Simulation summary

formula, symmetry, theory, shear modulus [GPa], Young's modulus [GPa], Poisson ratio, density [g/cm³], hydrostatic bulk modulus [GPa], universal anisotropy index, measured
Sc3Ir2In, "P4/mmm, No. 123", DFT (r2SCAN), 63.7, 161, 0.26, 9.39, 110, 0.42, -
DyOsB4, "Pbam, No. 55", DFT (r2SCAN), 196, 466, 0.19, 10.8, 248, 0.05, -
2H-GaS, -, r2SCAN+rVV10, 22.0, 54.8, 0.24, 3.93, 27.1, 4.2, "density 3.86 g/cm³ (298 K), bulk modulus 37 GPa"
Nb4InC2As, "P-6m2, No. 187", DFT (r2SCAN), 104, 261, 0.26, 8.03, 182, 0.45, -
C14H11KO4, "C2/c, No. 15", r2SCAN+rVV10, 6.3, 16.6, 0.31, 1.58, 13.1, 4.0, -
LiAc(CO3)2, C2/c, DFT (r2SCAN), 35.4, 94.0, 0.33, 4.89, 88.7, 1.0, -
TbCoSi2, "Cmcm, No. 63", DFT (r2SCAN), 66.9, 172, 0.29, 7.05, 133, 0.19, -
Sc2Al2Ge2C, "I4/mmm, No. 139", DFT (r2SCAN), 70.8, 174, 0.23, 4.43, 108, 0.27, -
HfZrV4, F222, DFT (r2SCAN), 34.0, 92.8, 0.36, 7.70, 112, 0.60, -
4H-BaMnO3, P63/mmc, r2SCAN+U, 82.9, 206, 0.24, 6.26, 132, 0.18, "BaMnO3 (β, hexagonal, P63/mmc): density 6.07 g/cm³ (pycnometry)"
Ir5PtAl6, "Cmmm, No. 65", DFT (r2SCAN), 115, 298, 0.29, 13.4, 240, 0.71, -
Ba3Sr3As4P2, "P-62m, No. 189", r2SCAN+rVV10, 21.7, 55.5, 0.28, 4.44, 42.2, 0.08, -